| formula | space group | functional | heat of formation [eV atom⁻¹] | measured |
|---|---|---|---|---|
| Se6 Ta1 V2 Zr1 | P-3c1, trigonal | r²SCAN+rVV10 | -1.15 | - |
| cobalt monosilicide | C2/m, monoclinic | r²SCAN | -0.34 | CoSi (FeSi type, P213): formation enthalpy = -24 kcal/mol, or -0.52 eV/atom |
| Bi3 Pd5 Sc2 | Pm, monoclinic | r²SCAN+rVV10 | -0.63 | - |
| Fe2 Ir1 Mn1 O6 | R-3, rhombohedral | r²SCAN+U | -1.50 | - |
| cobalt monocarbide | P-3m1, trigonal | r²SCAN+rVV10 | 0.19 | - |
| SrCdSb2O7 | Imma | HSE | -1.78 | - |
| F2 N1 Ru1 | P2/m, monoclinic | r²SCAN+rVV10 | -1.26 | - |
| As1 Cu1 F7 Sr1 | P21/c, monoclinic | r²SCAN | -2.72 | - |
| Cr3Ni3Pd | Cmcm | r²SCAN | -0.01 | - |
| Ir1 Ni1 Pd1 Ru1 Y1 Zn1 | P3m1, trigonal | r²SCAN | -0.44 | - |
| Cu1 Fe1 O3 Sr1 | P4/nmm, tetragonal | r²SCAN+U | -1.91 | - |
| As2 Ga2 Zn1 | P-3m1, trigonal | r²SCAN+rVV10 | -0.31 | - |